Computed values

According to MGGAC, Rh2Ag in P-3m1 (on the lattice of Rh2Pd) has a calculated band gap of 0.00 eV.
At the HSE06@PBE level, rubidium yttrium oxide (RbYO$_2$) in #166 (+3.38% shear, axes [11-20] and [1-100]) shows a calculated band gap of 5.24 eV.